* zinc-blende InP (space group F-43m), vacancy of In next to a vacancy of P, charge +1, spin 1/2, about Cs symmetry, nucleus: In with 4 P at 2.53 to 2.58 Å, 2.55 Å from the atom with the most spin, mean of 2 alike: r2SCAN on HSE06 geometries (remark: the isotropic part lacks core polarization; in a test radical the isotropic part was over 25% off the all-electron value) A_iso(¹¹⁵In) -99.0 MHz, anisotropic ¹¹⁵In hyperfine interaction constant b (A∥ = a + 2b) 3.13 MHz
* orthorhombic Hf0.5Zr0.5O2 between TiN(111) electrodes, Hf atom (bonded to 5 O at 2.01 to 2.22 Å and 1 Ti at 3.46 Å; 2.8 Å into the orthorhombic Hf0.5Zr0.5O2 from the electrode's outer plane that the polarization points away from) in a stack: r2SCAN ΔSCF (remark: atoms' shifts narrowly missed their lab check; one small model of the interface; the stack's own moments are left out; a final state screened by an electron from the metal, up to 1 eV under the poorly screened one; the oxide's binding energies are probably too high) Hf 4f chemical shift with respect to HfF4 vapour (solid's binding energy from the Fermi level, vapour's from the vacuum level) -9.05 eV
* gas-phase dissociative ionization e⁻ + MoMe(CO)2 → Mo(CO)2⁺ + CH3 + 2 e⁻: r2SCAN-D4//ωB97X-D3(BJ) (remark: not checked against measurements) thermodynamic threshold energy at 0 K 9.79 eV
* (010) surface of α-MoO3 with 7.0 HF per nm² adsorbed on the clean surface, lateral cell area of 1.29 nm²: r2SCAN+rVV10 (remark: a rebuilt layer, which a real surface needn't reach; the slab may be too thin) Q_Bader (mean) of added F bound to 1 Mo -0.60 e, d_F-Mo (avg.), added F bound to 1 Mo 1.858 Å
* polar orthorhombic (Pca2_1) HfO2, La on 3.12% of cation sites, Gd on 3.12% of cation sites, compensating O vacancies on 1.56% of O sites, σ = 0, Hf30LaGdO63 SQS (one configuration), monodomain, direction 1 = longest axis, direction 3 = +P defined from the fluorite structure: r2SCAN+rVV10 (remark: not checked against measurements) elastic stiffness constant C44 93 GPa, elastic stiffness constant C55 90 GPa, elastic stiffness constant C66 125 GPa
* adlayer of iPr-amd on Ni/Si-terminated NiSi(010) (axes b < a < c), 1.73 nm² cell, iPr-amd: N,N'-diisopropylacetamidinate: r2SCAN+rVV10//rev-vdW-DF2 (remark: not checked against measurements) Ē_f per adsorbate (θ = 0.6 nm⁻², zero of energy: CH4(g), NH3(g), H2(g)) 5.04 eV, Ē_f per adsorbate (θ = 1.2 nm⁻², zero of energy: CH4(g), NH3(g), H2(g)) 5.16 eV, Ē_f per adsorbate (θ = 1.7 nm⁻², zero of energy: CH4(g), NH3(g), H2(g)) 5.52 eV
* substitutional fluorine impurity (F_O) in an amorphous oxide of In and Ga in the atomic ratio 1:2, O site initially coordinated by four Ga (1.88, 1.94, 2.03, 2.07 Å), Fermi level at the CBM, chemical potentials from ½F2 and ½O2: DFT (r2SCAN) (remark: a learned potential made the glass; not checked against measurements; one site in one model) E_f (q = +1) -0.59 eV
* adsorbed CH3C(CH2)(CH3)NH2 on Ru(0001): r2SCAN+rVV10//rev-vdW-DF2 (remark: the same calculation in rev-vdW-DF2 missed its lab check) formation energy E_f with respect to gaseous CH4, NH3 and H2 1.59 eV
* hydrogen-covered germanium (001) 2×1 surface, neutral P atom on Ge's site, 1.28 nm² slab cell: r2SCAN+rVV10 mean P-host bond distance (P in the 6th atomic layer) 2.42 Å, mean length of the P atom's bonds to the host (in the ninth atomic layer) 2.42 Å, mean length of the P atom's bonds to the host (in the top atomic layer, without that site's H) 2.39 Å
* molybdenum (space group Im-3m, cubic), interstitial boron atom (B_i), lowest-energy site, B coordinated by 6 Mo: DFT (r2SCAN) B LVM energy (lowest of 3 modes, fixed host) 71 meV, second-lowest of the three local vibrational mode energies of B (host atoms fixed) 71 meV, energy of the highest of the three local vibrational modes of B in a frozen host lattice 114 meV
* Al(C2H5)2* + ScI3* → Al(C2H5)2I* + ScI2* on Al3Sc(111) (Al/Sc termination): harmonic transition-state theory on rev-vdW-DF2 (remark: this method missed its lab check on barriers; an adsorbate has partly split; a lower path, on which other bonds change too, may exist) log10 of the reverse rate coefficient in s⁻¹ per surface site at 300 °C, for unit coverages of the reacting species 7.8
* monoclinic arsenic telluride, interstitial magnesium atom (Mg_i), at the chemical-potential limit giving the lowest formation energy, Δμ(Mg) = -2.12 eV (elemental reference): r2SCAN+rVV10 with HSE06 band edges (remark: a lower state may be missing; the guest may have taken a host atom's site; not checked against measurements) formation energy (charge 0, Fermi level at VBM) 1.85 eV
* the reactant complex of the gas-phase abstraction AlH(CH3)2 + O → Al(CH3)2 + OH, triplet: ωB97M-V//ωB97X-D3(BJ) (remark: not checked against measurements) enthalpy at 298 K with respect to the infinitely separated reactants -156.1 kJ mol⁻¹
* (110) surface of silicon with every outermost atom terminated by a single hydrogen atom, etch step (*Si)SiF3 + H2O(g) → *SiH + SiF3(OH)(g) (H2O breaking the last Si-Si back bond; once the site has reacted with 2 HF), periodic slab with a lateral area of 1.25 nm²: r2SCAN+rVV10 (remark: its k-points omit Γ, so the gap may be too wide) E_HOMO (slab, before reaction, vs. vacuum) -5.54 eV, slab LUMO energy vs. vacuum before the reaction step -3.48 eV
* amorphous HfO2 with 6.7 F per nm², reaction Hf* + 4 F* + Zn(C2H5)2(g) → Hf vacancy + HfF3(C2H5)(g) + ZnF(C2H5)(g) at a top Hf atom (originally bonded to 5 F and 1 O), 1.19 nm² cell: RPBE//r2SCAN+rVV10 (remark: r2SCAN+rVV10 missed its lab check on which materials etch; one patch of a glass that a learned potential made; the surface is metastable, as it has a lower form) net reaction energy per atom removed 2.55 eV
* Ag (space group Fm-3m), free-standing 0.73 nm thick (110) film, 5 atomic layers, 300 K, current along [1-10]: PBEsol on rescaled r2SCAN geometries (remark: not checked against measurements) conductance per unit width in the ballistic limit 9.07 G₀/nm, ballistic conductance per unit cross-sectional area 0.981 ×10¹⁵ S/m², Sharvin conductance per unit area relative to the bulk value 1.06, σ/σ_bulk in the constant relaxation time approximation with τ = τ_bulk 1.03